DFT results

Calculations on rock-salt GaP with r2SCAN yield an average DOS within approximately ±0.2 eV of the Fermi level of 0.515 states/eV per atom and a Fermi-surface average of v_F of 8.128 10⁵ m/s.
Calculations on Ga₂Al₄P₅As in P3m1, #156 (biaxially strained by -3% in the (0001) plane) with PBEsol yield a strong optical absorption onset E_onset at 10 μm⁻¹ of 2.928 eV, an optical reflectance for 589 nm light of 31.67 %, a refractive index at a wavelength of 589 nm of 3.574, a k (589 nm) of 0.026, a refractive index at a wavelength of 193 nm of 1.306 and a k (193 nm) of 2.808.